Simulation summary

Q: What does r²SCAN give for monoclinic Tb2OS2 in P21/c, #14?
A: The mean atoms-in-molecules (AIM) charge on Tb is 2.04 e, the mean atoms-in-molecules (AIM) charge on O is -1.40 e and the mean atoms-in-molecules (AIM) charge on S is -1.34 e.

Task: estimate the r2SCAN+rVV10 result for monoclinic Na3Cr2SbTe6 in C2/m, #12.
Answer: mean atoms-in-molecules (AIM) charge on Na 0.84 e, mean atoms-in-molecules (AIM) charge on Cr 1.06 e, mean atoms-in-molecules (AIM) charge on Sb 0.72 e and mean atoms-in-molecules (AIM) charge on Te -0.89 e

Task: estimate the r2SCAN+rVV10 result for orthorhombic FrCeAuTe3 in Cmcm, #63.
Answer: mean atoms-in-molecules (AIM) charge on Fr 0.78 e, mean atoms-in-molecules (AIM) charge on Ce 1.68 e, mean atoms-in-molecules (AIM) charge on Au -0.39 e and mean atoms-in-molecules (AIM) charge on Te -0.69 e

Q: What does r²SCAN give for orthorhombic MgIr3B4 in Cmcm, #63?
A: The mean atoms-in-molecules (AIM) charge on Mg is 1.69 e, the mean atoms-in-molecules (AIM) charge on Ir is -0.66 e and the mean atoms-in-molecules (AIM) charge on B is 0.08 e.

Task: estimate the r2SCAN+rVV10 result for LaZn3As3 in P63/m.
Answer: mean atoms-in-molecules (AIM) charge on La 1.68 e, mean atoms-in-molecules (AIM) charge on Zn 0.51 e and mean atoms-in-molecules (AIM) charge on As -1.07 e

Q: What does r²SCAN give for rhombohedral Sr3Pt7In2 in R-3m, #166?
A: The mean atoms-in-molecules (AIM) charge on Sr is 1.40 e, the mean atoms-in-molecules (AIM) charge on Pt is -0.77 e and the mean atoms-in-molecules (AIM) charge on In is 0.61 e.

Q: What does r²SCAN give for trigonal TlGaTeO6 in P-31c, #163?
A: The mean atoms-in-molecules (AIM) charge on Tl is 1.78 e, the mean atoms-in-molecules (AIM) charge on Ga is 2.03 e, the mean atoms-in-molecules (AIM) charge on Te is 3.43 e and the mean atoms-in-molecules (AIM) charge on O is -1.21 e.

Task: estimate the r²SCAN result for BaYAu in P4/nmm.
Answer: mean atoms-in-molecules (AIM) charge on Ba 0.98 e, mean atoms-in-molecules (AIM) charge on Y 1.46 e and mean atoms-in-molecules (AIM) charge on Au -2.45 e

Task: estimate the r²SCAN result for tetragonal GaZrSbO6 in P42nm, #102.
Answer: mean atoms-in-molecules (AIM) charge on Ga 2.05 e, mean atoms-in-molecules (AIM) charge on Zr 2.73 e, mean atoms-in-molecules (AIM) charge on Sb 3.10 e and mean atoms-in-molecules (AIM) charge on O -1.31 e

Task: estimate the r2SCAN+rVV10 result for La2YFeBi in P4/mmm.
Answer: mean atoms-in-molecules (AIM) charge on La 0.85 e, mean atoms-in-molecules (AIM) charge on Y 1.50 e, mean atoms-in-molecules (AIM) charge on Fe -1.44 e and mean atoms-in-molecules (AIM) charge on Bi -1.76 e

Task: estimate the r²SCAN result for tetragonal BaCaAu2In in I-4m2, #119.
Answer: mean atoms-in-molecules (AIM) charge on Ba 1.30 e, mean atoms-in-molecules (AIM) charge on Ca 1.34 e, mean atoms-in-molecules (AIM) charge on Au -1.22 e and mean atoms-in-molecules (AIM) charge on In -0.20 e

Task: estimate the r²SCAN result for orthorhombic SrBe2Si2O7 in Pmn21, #31.
Answer: mean atoms-in-molecules (AIM) charge on Sr 1.72 e, mean atoms-in-molecules (AIM) charge on Be 1.76 e, mean atoms-in-molecules (AIM) charge on Si 3.32 e and mean atoms-in-molecules (AIM) charge on O -1.70 e

Q: What does r2SCAN+rVV10 give for trigonal La3BiTe2 in P-3m1, #164?
A: The mean atoms-in-molecules (AIM) charge on La is 1.52 e, the mean atoms-in-molecules (AIM) charge on Bi is -1.62 e and the mean atoms-in-molecules (AIM) charge on Te is -1.47 e.

Q: What does r²SCAN give for triclinic PdPt4Sb in P-1, #2?
A: The mean atoms-in-molecules (AIM) charge on Pd is 0.06 e, the mean atoms-in-molecules (AIM) charge on Pt is -0.27 e and the mean atoms-in-molecules (AIM) charge on Sb is 1.01 e.

Q: What does r²SCAN give for Mg5Rh3 in I4/mmm?
A: The mean atoms-in-molecules (AIM) charge on Mg is 1.52 e and the mean atoms-in-molecules (AIM) charge on Rh is -2.53 e.

Q: What does r²SCAN give for orthorhombic Ce5P4S in Immm, #71?
A: The mean atoms-in-molecules (AIM) charge on Ce is 1.67 e, the mean atoms-in-molecules (AIM) charge on P is -1.73 e and the mean atoms-in-molecules (AIM) charge on S is -1.42 e.

Task: estimate the r²SCAN result for tetragonal Ce5Si3 in I4/mcm, #140.
Answer: mean atoms-in-molecules (AIM) charge on Ce 0.95 e and mean atoms-in-molecules (AIM) charge on Si -1.59 e

Q: What does r2SCAN+U give for monoclinic CaPu(PO4)2 in C2/m, #12?
A: The mean atoms-in-molecules (AIM) charge on Ca is 1.70 e, the mean atoms-in-molecules (AIM) charge on Pu is 2.66 e, the mean atoms-in-molecules (AIM) charge on P is 3.87 e and the mean atoms-in-molecules (AIM) charge on O is -1.51 e.

Q: What does r²SCAN give for tetragonal Sc4IrZn3 in P4/mmm, #123?
A: The mean atoms-in-molecules (AIM) charge on Sc is 1.51 e, the mean atoms-in-molecules (AIM) charge on Ir is -2.47 e and the mean atoms-in-molecules (AIM) charge on Zn is -1.19 e.

Task: estimate the r²SCAN result for Hf6C5O in C2/m.
Answer: mean atoms-in-molecules (AIM) charge on Hf 2.06 e, mean atoms-in-molecules (AIM) charge on C -2.17 e and mean atoms-in-molecules (AIM) charge on O -1.49 e

Q: What does r2SCAN+U give for monoclinic RbFe(SO4)2 in C2/m, #12?
A: The mean atoms-in-molecules (AIM) charge on Rb is 0.92 e, the mean atoms-in-molecules (AIM) charge on Fe is 2.08 e, the mean atoms-in-molecules (AIM) charge on S is 4.11 e and the mean atoms-in-molecules (AIM) charge on O is -1.40 e.

Task: estimate the r2SCAN+rVV10 result for monoclinic La6SnP2Te3 in C2/m, #12.
Answer: mean atoms-in-molecules (AIM) charge on La 1.58 e, mean atoms-in-molecules (AIM) charge on Sn -1.75 e, mean atoms-in-molecules (AIM) charge on P -1.86 e and mean atoms-in-molecules (AIM) charge on Te -1.34 e

Q: What does r2SCAN+U give for monoclinic Al2PuCmO6 in Cm, #8?
A: The mean atoms-in-molecules (AIM) charge on Al is 2.60 e, the mean atoms-in-molecules (AIM) charge on Pu is 2.12 e, the Bader partial charge averaged over Cm sites is 2.11 e and the mean atoms-in-molecules (AIM) charge on O is -1.57 e.

Task: estimate the r2SCAN+rVV10 result for tetragonal CsCdIn2Cl5 in I4/mcm, #140.
Answer: mean atoms-in-molecules (AIM) charge on Cs 0.86 e, mean atoms-in-molecules (AIM) charge on Cd 1.13 e, mean atoms-in-molecules (AIM) charge on In 0.81 e and mean atoms-in-molecules (AIM) charge on Cl -0.72 e

Task: estimate the r²SCAN result for NbWMo2 in Immm.
Answer: mean atoms-in-molecules (AIM) charge on Nb 0.70 e, mean atoms-in-molecules (AIM) charge on W -0.43 e and mean atoms-in-molecules (AIM) charge on Mo -0.13 e

Q: What does r²SCAN give for monoclinic ScO2 (scandium dioxide) in C2/m, #12?
A: The mean atoms-in-molecules (AIM) charge on Sc is 2.10 e and the mean atoms-in-molecules (AIM) charge on O is -1.05 e.

Task: estimate the r2SCAN+U result for triclinic GdVO3 in P-1, #2.
Answer: mean atoms-in-molecules (AIM) charge on Gd 2.11 e, mean atoms-in-molecules (AIM) charge on V 1.94 e and mean atoms-in-molecules (AIM) charge on O -1.35 e

Q: What does r2SCAN+rVV10 give for monoclinic CsRaPSe4 in P21/m, #11?
A: The mean atoms-in-molecules (AIM) charge on Cs is 0.82 e, the mean atoms-in-molecules (AIM) charge on Ra is 1.50 e, the mean atoms-in-molecules (AIM) charge on P is 0.54 e and the mean atoms-in-molecules (AIM) charge on Se is -0.72 e.

Q: What does r²SCAN give for tetragonal CaAu3Si in P4/nmm, #129?
A: The mean atoms-in-molecules (AIM) charge on Ca is 1.51 e, the mean atoms-in-molecules (AIM) charge on Au is -0.79 e and the mean atoms-in-molecules (AIM) charge on Si is 0.85 e.

Task: estimate the r²SCAN result for hexagonal HoCuIn in P-62m, #189.
Answer: mean atoms-in-molecules (AIM) charge on Ho 1.50 e, mean atoms-in-molecules (AIM) charge on Cu -1.02 e and mean atoms-in-molecules (AIM) charge on In -0.48 e

Q: What does r²SCAN give for ZrNb2Ru5B2 in Cmmm?
A: The mean atoms-in-molecules (AIM) charge on Zr is 1.70 e, the mean atoms-in-molecules (AIM) charge on Nb is 1.31 e, the mean atoms-in-molecules (AIM) charge on Ru is -0.73 e and the mean atoms-in-molecules (AIM) charge on B is -0.32 e.

Q: What does r²SCAN give for Pd3Cu2Si in Cmmm?
A: The mean atoms-in-molecules (AIM) charge on Pd is -0.42 e, the mean atoms-in-molecules (AIM) charge on Cu is 0.22 e and the mean atoms-in-molecules (AIM) charge on Si is 0.83 e.